rev-vdW-DF2 predicts that an ordered monolayer of the sulfonic acid C6H6O3S (R-SO3H → RSO3* + H*, R = phenyl, H* on a surface anion) on clean rutile GeO$_2$(110) (coverage 4.2 molecules nm⁻², 3 per surface cell) (remark: sensitive to the slab's thickness; not every molecule is bonded to the surface; protons moved, so the layer isn't quite the equation's product) has a mean number of bonds to the surface of 1 per molecule and a mean bond length from the molecule's O to the surface's Ge of 1.99 Å.
rev-vdW-DF2 gives an ordered monolayer of the silanetriol C7H10O3Si (O-H* + R-Si(OH)3 → O-Si(OH)2R* + H2O, R = benzyl) on (0001) plane of low quartz (α-SiO$_2$) with a silanol number of 9.7 OH/nm² (all geminal) (coverage 4.87 molecules nm⁻², 2 per surface cell) (remark: the silanes aren't cross-linked; includes a rearrangement of the surface) a mean number of bonds to the surface of 1 per molecule and a mean bond length from the molecule's Si to the surface's O of 1.67 Å.
rev-vdW-DF2 gives an ordered monolayer of the carboxylic acid C7H6O2 (R-COOH → RCOO* + H*, R = phenyl, H* on a surface anion) on bare wurtzite ZnO(10-10) (2.98 molecules per nm², 1 per cell) a mean number of bonds to the surface of 2 per molecule and a mean bond length from the molecule's O to the surface's Zn of 2.02 Å.